Q: What does revTPSS give for neutral interstitial B in LaAu4Sb (F-43m) (24-atom cell)?
A: The density of states within about 0.4 eV of the Fermi level is 0.388 states/eV per atom.

Q: What does DFT (LDA) give for a Ni-on-Ag substitution in LaAgCdP2 (P3m1) (1 in 9) (remark: doubtful: the k-mesh, or the interpolation on it, may be too coarse)?
A: The net spin moment of the cell is 0.452 μB and the largest spin moment on one atom is 0.218 μB.

Task: estimate the DFT-PBEsol result for a neutral missing Al atom (next to 6 Al, 2 Ga and 4 Zn) in Zn2Ga2Al3 (P-1) (28-atom cell, from the pure elements).
Answer: formation energy 0.36 eV

Task: estimate the MACE-MPA-0 (machine-learned potential) result for Ta2Au (I4/mcm).
Answer: formation energy 0.14 eV per atom

Task: estimate the DFT-PBEsol result for a (1 1 0)-oriented surface of PtPd4 (I4/m) (4.3 Å film).
Answer: density of states within about 0.2 eV of the Fermi level 2.002 states/eV per atom

Task: estimate the DFT-HSE06 result for a Ca-on-Ba substitution in BaTiBi3 (P63/mmc) (1 in 6).
Answer: density of states within about 0.4 eV of the Fermi level 0.491 states/eV per atom

Task: estimate the DFT-PBEsol result for Pd3AuZn (C2/c).
Answer: volume 14.8 Å³ per atom

Q: What does DFT-PBEsol give for MnRhSi (Pnma)?
A: The density of states within about 0.4 eV of the Fermi level is 0.587 states/eV per atom, the spin polarisation near the Fermi level is -27.28 % and the largest spin moment on one atom is 3.217 μB.